{"formula": "CsKGe2P2", "sg": "P3m1, trigonal", "xc": "PET-OMat-S (machine-learned potential)", "remark": "without LO-TO splitting", "highest zone-center phonon [cm⁻¹]": 338}
{"formula": "ordered Y2Se0.5Te2.5", "sg": "C2/m, monoclinic", "xc": "r2SCAN meta-GGA", "remark": "without LO-TO splitting", "highest zone-center phonon [cm⁻¹]": 206}